Task: estimate the PBEsol (partly with r2SCAN force constants) + T-matrix and Boltzmann transport result for Er on Al's site in α-Al2O3 (R-3c) (neutral, 1e20 defects/cm³, averaged over directions) (remark: the same calculation in r2SCAN missed its lab check; may not be converged in the phonon mesh).
Answer: phononic thermal conductivity kph at 200 K 36.9 W/m-K, phononic thermal conductivity kph at 400 K 18.8 W/m-K and phononic thermal conductivity kph at 600 K 13.1 W/m-K

Task: estimate the hybrid DFT (HSE06) result for a C interstitial defect (C_{i}) in monoclinic HfO2 (P2_1/c, no. 14) (spin-polarized, total moment 1 μB at charge state -3 and 0 μB at charge state -4, not the lowest-energy structure but a metastable one at charge state -3) (remark: one charge is never the lowest (negative U); the same atoms are lower as another defect; such values missed their lab check).
Answer: relaxation energy in charge state -3, from the equilibrium geometry of charge state -4 1.22 eV, Huang–Rhys factor in charge state -3, starting from the geometry of charge state -4 45, effective vibrational energy ħΩ of the charge -3 state along the -3/-4 configuration coordinate 22 meV, relaxation energy in charge state -4, from the equilibrium geometry of charge state -3 1.36 eV, Huang–Rhys factor in charge state -4, starting from the geometry of charge state -3 47 and effective vibrational energy ħΩ of the charge -4 state along the -3/-4 configuration coordinate 24 meV

Q: What does DFT (r2SCAN) give for an O atom (bonded to 2 In and 2 Zn; 3.94 Å from the defect) at interstitial H (charge -1; as H on metal; nearest metals In at 1.9 Å, Zn at 1.9 Å, Zn at 2.4 Å, In at 2.5 Å and Ga at 3.2 Å) in amorphous oxide with a metal composition of In:Ga:Zn = 5:1:6 (remark: such values missed their lab check; a learned potential made the glass; usually not the lowest form at this charge)?
A: The ¹⁷O quadrupole coupling constant (C_Q) is -3.01 MHz and the electric field gradient asymmetry parameter is 0.08.

Q: What does PBEsol (partly with r2SCAN force constants) + T-matrix and Boltzmann transport give for a Fe interstitial defect (Fe_{i}) in wurtzite AlN (P6_3mc, no. 186) (q = +2, defect density 1×10²⁰ cm⁻³, without phonon-carrier scattering) (remark: the same calculation in r2SCAN missed its lab check on dopants that give free carriers; the defect's scattering is probably a little low)?
A: The κ_lat perpendicular to c at 300 K is 159 W/m-K and the lattice contribution to the thermal conductivity in the c direction at 300 K is 147 W/m-K.